DFT results

crystal, symmetry, system, theory, ΔE_f [eV atom⁻¹], experimental value
VB2O4, "Pccn, no. 56", -, r2SCAN+U, -2.4, -
Ca5SiAs2, "Pnma, no. 62", nonmagnetic calculation, r2SCAN, -1.0, -
Ga2Pd3O6, "C2/m, no. 12", -, r2SCAN, -1.2, -
CoSr2Se4, "Pc, no. 7", -, r2SCAN, -1.3, -
Nb3Ge5, "I-42m, no. 121", -, r2SCAN, -0.3, -
MoBa3O5, "I4/mcm, no. 140", -, r2SCAN, -2.6, -
Nb4P3N, Imm2, -, r2SCAN+rVV10, -1.1, -
Zn2Ir2MgY, "Imm2, no. 44", -, r2SCAN, -0.6, -
La2CuSiN4, C2/m, -, r2SCAN, -1.1, -
Bi4Sn3Ba3, "P2_1/m, no. 11", -, r2SCAN, -0.6, -
PdLa2Ge2, "I4_1md, no. 109", -, PBEsol, -0.9, -
Ni2Y2O5, "P2/m, no. 10", -, r2SCAN+U, -2.6, -
beta-gallium(II) sulfide, -, nonmagnetic calculation, r2SCAN+rVV10, -0.8, GaS (P63/mmc): formation enthalpy -50 kcal/mol (298 K)
ZnInTe, I4/mmm, -, r2SCAN+rVV10, -0.1, -
NiBTe3, "P-31c, no. 163", -, r2SCAN+rVV10, -0.1, -
NaMo4O6, P4/mbm, no spin, r2SCAN, -1.9, -
LiCuO2, P21/c, -, r2SCAN+U, -1.3, -
FeNbHf2, "Amm2, no. 38", -, r2SCAN, 0.0, -
K3OsNb2O12B2, "Pmm2, no. 25", -, r2SCAN, -2.4, -
GaMnSi, "Fdd2, no. 43", nonmagnetic calculation, r2SCAN, 0.0, -
NaTlRhMo2O15P3, "P2_1/m, no. 11", -, r2SCANh, -2.1, -
LaYHfSe5, P4/nmm, -, r2SCAN+rVV10, -1.7, -
zirconyl oxalate, "Pnma, no. 62", -, r2SCAN+rVV10, -2.1, -
Fe4DySi2, "Pnnm, no. 58", nonmagnetic calculation, r2SCAN, -0.1, -